Task: estimate the r²SCAN+rVV10 result for LiZnSiPN4 (Pc).
Answer: ΔH_f -1.02 eV/atom